DFT results

Calculations on the gas-phase dissociation SiCl3(OtBu)⁻ → SiCl2(OtBu)⁻ + Cl with ωB97M-V//ωB97X-D3(BJ) (remark: not checked against measurements) yield an energy change on dissociation at 0 K of 2.57 eV.
With ωB97M-V//ωB97X-D3(BJ), we obtain for the HfOCl⁻ + Cl dissociation channel of isolated HfOCl2⁻ (remark: not checked against measurements) an energy change on dissociation at 0 K of 5.12 eV.
With ωB97M-V//ωB97X-D3(BJ), we obtain for the gas-phase dissociation GeMe3⁻ → GeMe2 + CH3⁻ (remark: not checked against measurements; a structure keeps a stray imaginary mode) an energy change on dissociation at 0 K of 3.17 eV.
With ωB97M-V//ωB97X-D3(BJ), we obtain for the gas-phase dissociation Rh(thd)(CO)2⁺ → Rh(CO)2 + thd⁺ (rearranged) (thd: 2,2,6,6-tetramethyl-3,5-heptanedionato) (remark: not checked against measurements) an energy change on dissociation at 0 K of 2.43 eV.
Calculations on Br⁻ formation from gas-phase CHBr⁻ by neutral loss of CH with ωB97M-V//ωB97X-D3(BJ) (remark: not checked against measurements) yield an energy change on dissociation at 0 K of 1.50 eV.
Calculations on the gas-phase dissociation GeCl2(OtBu)⁻ → GeCl(OtBu)⁻ + Cl with ωB97M-V//ωB97X-D3(BJ) (remark: not checked against measurements) yield an energy change on dissociation at 0 K of 4.53 eV.
With ωB97M-V//ωB97X-D3(BJ), we obtain for the gas-phase dissociation Mo(NtBu)H⁻ → Mo(NtBu)⁻ + H (remark: not checked against measurements; a ground state's spin is unsure) an energy change on dissociation at 0 K of 3.12 eV.
Calculations on Zr⁺ production from gas-phase ZrF⁺ by loss of atomic fluorine with ωB97M-V//ωB97X-D3(BJ) (remark: not checked against measurements; an atom's spin-orbit lowering may be too small) yield an energy change on dissociation at 0 K of 6.15 eV.
Calculations on the gas-phase dissociation GeMe(OH)2⁺ → GeMe(OH)⁺ + OH with ωB97M-V//ωB97X-D3(BJ) (remark: not checked against measurements) yield an energy change on dissociation at 0 K of 4.19 eV.
Calculations on the gas-phase dissociation AsH2(NEtMe)⁻ → AsH(NEtMe)⁻ + H with ωB97M-V//ωB97X-D3(BJ) (remark: not checked against measurements; the ion is at best metastable) yield an energy change on dissociation at 0 K of 1.19 eV.
With ωB97M-V//ωB97X-D3(BJ), we obtain for the gas-phase dissociation SnFBr⁺ → SnF⁺ + Br (remark: not checked against measurements) an energy change on dissociation at 0 K of 0.52 eV.
Calculations on the gas-phase dissociation AuMe(NH3)⁺ → AuMe⁺ + NH3 with ωB97M-V//ωB97X-D3(BJ) (remark: not checked against measurements) yield an energy change on dissociation at 0 K of 2.23 eV.
Calculations on the gas-phase dissociation AsH2(SMe)⁺ → AsH(SMe)⁺ + H with ωB97M-V//ωB97X-D3(BJ) (remark: not checked against measurements) yield an energy change on dissociation at 0 K of 1.80 eV.
Calculations on the gas-phase dissociation SnMe3(OSiMe3)⁺ → SnMe2(OSiMe3) + CH3⁺ with ωB97M-V//ωB97X-D3(BJ) (remark: not checked against measurements) yield an energy change on dissociation at 0 K of 4.08 eV.
Calculations on CO⁺ formation by elimination of neutral Mo(C4H6)(CO)2 from gas-phase Mo(C4H6)(CO)3⁺ (ligand: butadiene) with ωB97M-V//ωB97X-D3(BJ) (remark: not checked against measurements) yield an energy change on dissociation at 0 K of 8.76 eV.
With ωB97M-V//ωB97X-D3(BJ), we obtain for the gas-phase dissociation HfCp(NMe2)3⁺ → Hf(NMe2)3 + Cp⁺ (remark: not checked against measurements) an energy change on dissociation at 0 K of 6.02 eV.